Simulation summary

- the reaction CH2CHC* → CHCHC* + H* on Ru(10-11): rev-vdW-DF2 C-H distance in the transition state (breaking bond) 1.57 Å, magnitude of the transition state's imaginary frequency (rigid slab) 906 cm-1, net Bader charge on the adsorbate in the transition state -0.85 e, zero-point correction to the forward barrier -0.13 eV